Simulation summary

[r2SCAN ΔSCF on r2SCAN+rVV10 geometries] aminated monoclinic HfO2(001), with 3.8 bridging NH2 and 3.8 bridging OH per nm², surface Hf atom (bonded to 5 O and N; 1.3 Å below the surface's top heavy atom; one of 4 alike) (remark: its lab check passed, but had no case like this; the surface is metastable, as it has a lower form; less sure for a transition metal in a compound): XPS chemical shift of Hf 4f7/2 from the substrate component = -0.20 eV, Hf 4f7/2 XPS shift due to initial-state effects, measured from the substrate's own peak = -0.40 eV, ΔBE_final(Hf 4f7/2) vs. substrate peak = 0.20 eV
[HSE06 ΔSCF on r2SCAN+rVV10 geometries] α-cristobalite SiO2(101) surface with 4.9 single silanol groups per nm², Hf atom (in C12H15HfO; bonded to O and 10 C, and to O of the surface) of the adsorbed product of the step O-Hf(MeCp)2(OMe)* + H2O → O-Hf(MeCp)2(OH)* + MeOH (earlier: Hf(MeCp)2Me(OMe) binds at O-H and loses Me as CH4), coverage 0.61 per nm² (remark: not checked against measurements; the product may have lower forms; less sure for a transition metal in a compound): core-level Hf 4f7/2 binding-energy shift (relative to Hf bonded to O and 11 C in gaseous Hf(MeCp)2Me(OMe)) = 1.15 eV